Calculated properties

We ran rVV10 on HfMn<sub>2</sub>Ga<sub>5</sub> (space group I4/mmm) (FM) (remark: doubtful: it includes the strain energy of another functional's geometry) and found that its heat of formation is -0.20 eV/atom. We ran PET-OMAD-S (machine-learned potential) on Ga5Al3Bi8 (space group R3m) and found that its heat of formation is 0.08 eV/atom. When Ag2PF8 (space group C2/m) is calculated with rev-vdW-DF2, the heat of formation is -1.94 eV/atom. When Ti4Ir2Si3Ge (space group Amm2) is calculated with DFT (r2SCAN), the heat of formation is -0.90 eV/atom.